Within r²SCAN+rVV10, lithium cadmium indium selenide (LiCd2InSe4) [I-42m, no. 121] is found to have a net magnetization of 0.0 μB per atom.
barium magnesium fluoride (Ba2MgF6) [I4/mmm, no. 139] was studied in HSE06 hybrid DFT, where its net magnetization equals 0.0 μB per atom.
alpha-GaLiO2 was studied in r2SCAN meta-GGA, where its net magnetization equals 0.0 μB per atom.
Within r2SCAN meta-GGA, Li2MgO4Si [Pc, no. 7] is found to have a net magnetization of 0.0 μB per atom.
potassium silver iridium fluoride (KAgIrF7) [C2/c, no. 15] was studied in r2SCAN meta-GGA, where its net magnetization equals 0.0 μB per atom.
intermetallic ScTaFe4 [P-3m1, no. 164] was studied in DFT (PBE), where its net magnetization equals 1.0 μB per atom.
manganese iron silicide (Mn2FeSi) [Cmcm, no. 63] was studied in r2SCAN meta-GGA, where its net magnetization equals 2.0 μB per atom.
Eu2Pd3AuGa4 [P-4m2] was studied in r2SCAN meta-GGA (remark: the magnetic order is undecided), where its net magnetization equals 0.0 μB per atom.